Calculated properties

According to an optimally tuned hybrid (PBE-based), triclinic LiBeBO$_3$ in P$\bar{1}$ has a calculated direct–fundamental bandgap difference (optimally tuned hybrid functional) of 0.16 eV, a tuned short-range Fock exchange fraction α of 37.9 % and a quadratic spread of the Wannier function used to tune the functional of 0.86 Å².

According to hybrid DFT (HSE06), Be3H4ClF in P1 has a calculated smallest direct gap of 6.99 eV, a crystallographic density D$_x$ of 1.43 g cm⁻³ and an energy above the lowest-energy combination of other phases of 54 meV per atom.

At the DFT (r2SCAN) level, rhombohedral CdCrF$_6$ in R$\bar{3}$ shows a B$_0$ of 24 GPa.

At the DFT-PBE level, orthorhombic EuIr$_2$B$_2$ in Fddd shows a modulus of elasticity in shear of 62 GPa and an elastic modulus of 167 GPa.

According to r2SCAN+rVV10, monoclinic LaAcAg$_2$Sb$_4$ in Cm has an average volume per atom of 27 A^3/atom.

According to hybrid DFT (HSE06), Rb2Lu2TeS3 in R3m has a calculated smallest direct gap of 2.45 eV.

According to r2SCAN+U, tetragonal CsMoF$_3$ in P4/mmm has a largest atomic magnetic moment of 2.33 Bohr magnetons, a magnetic polarization J of 0.00 T and a magnetic energy difference ΔE = E$_{other}$ − E$_{FM}$ (lowest-energy other order) of -46 meV per magnetic atom.

At the DFT (r2SCAN) level, monoclinic Eu$_2$NiCuAs$_2$ in Pc shows a largest atomic magnetic moment of 6.73 Bohr magnetons, a magnetic polarization J of 1.27 T and an abs(P(E$_F$)) of 66 %.